## InGaSb₂ in P3m1, +2% [1-100] uniaxial strain
PET-MAD-S 1.6+D3(BJ) (machine-learned potential) results
ΔE vs. the undeformed cell: 2.600 meV per atom
uniaxial stress (+ tensile, − compressive): 1.329 GPa

## Zr₂TiGeO₈ in Cm, (100) in-plane biaxial strain of +1%
DFT-PBEsol results
ΔE vs. the undeformed cell: 1.574 meV per atom
avg. in-plane stress (+ = tension): 1.987 GPa

## IrPt₃Ge₂Si₂ in Pm, (001) in-plane biaxial strain of +3%
PET-MAD-S 1.6 (machine-learned potential) results
ΔE vs. the undeformed cell: 20.68 meV per atom
avg. in-plane stress (+ = tension): 6.649 GPa

## SnGeSi₁₄ in P-42m, uniaxial strain ∥ [001]: +4.5%, transverse dimensions constant
DFT-r2SCAN results
remark: doubtful
ΔE vs. the undeformed cell: 20.04 meV per atom

## Bi₄AsTe₄Cl in C2/m, (100) in-plane biaxial strain of -3%
PBE+D3(BJ) results
ΔE vs. the undeformed cell: 11.84 meV per atom
avg. in-plane stress (+ = tension): -2.008 GPa

## LiAuSb in F-43m, +1.5% uniaxial strain along [110]
PET-MAD-S 1.6 (machine-learned potential) results
ΔE vs. the undeformed cell: 0.396 meV per atom
uniaxial stress (+ tensile, − compressive): 0.325 GPa

## SiC₇ in P-43m, +2.4% (001) biaxial strain, out-of-plane dimension fixed
PET-OMat-S (machine-learned potential) results
ΔE vs. the undeformed cell: 19.46 meV per atom
avg. in-plane stress (+ = tension): 17.97 GPa

## Ti₂Mo₂CN₃ in Imm2, +6.75% shear deformation between [001] and [100]
MACE-MPA-0 (machine-learned potential) results
ΔE vs. the undeformed cell: 19.66 meV per atom
τ: 9.426 GPa

## monoclinic HfO2 in P21/c, -3% uniaxial strain along [100]
SevenNet-l3i5 (machine-learned potential) results
ΔE vs. the undeformed cell: 6.865 meV per atom
uniaxial stress (+ tensile, − compressive): -6.001 GPa

## Ga₃AlO₆ in Cm, -2% [010] uniaxial strain
GFN1-xTB (tight binding) results
ΔE vs. the undeformed cell: 2.194 meV per atom
uniaxial stress (+ tensile, − compressive): -3.200 GPa

## InAl₂PAs₂ in Imm2, (010) in-plane biaxial strain of -1.2%
PET-MAD-S 1.6 (machine-learned potential) results
ΔE vs. the undeformed cell: 2.887 meV per atom
avg. in-plane stress (+ = tension): -1.655 GPa

## GeSi₇ in R3, +1.12% shear deformation between [1-100] and [0001]
Tersoff (force field) results
ΔE vs. the undeformed cell: 0.290 meV per atom
τ: 0.447 GPa

## Y₂ZrO₅ in C2/c, (001) in-plane biaxial strain of +2.25%
MACE-MPA-0+D3(BJ) (machine-learned potential) results
ΔE vs. the undeformed cell: 10.16 meV per atom
avg. in-plane stress (+ = tension): 4.944 GPa

## t-Te, +3% shear deformation between [1-100] and [0001]
PBE+D3(BJ) results
ΔE vs. the undeformed cell: 4.592 meV per atom
τ: 1.578 GPa

## Fe2CoPtNi4 in Pmmm, +2.25% shear strain between [100] and [010]
EAM (force field) results
ΔE vs. the undeformed cell: 1.829 meV per atom
τ: 2.296 GPa

## Ba₃Ti₃O₈ in C2/m, -2% [100] uniaxial strain
PET-OMat-S (machine-learned potential) results
ΔE vs. the undeformed cell: 3.380 meV per atom
uniaxial stress (+ tensile, − compressive): -3.829 GPa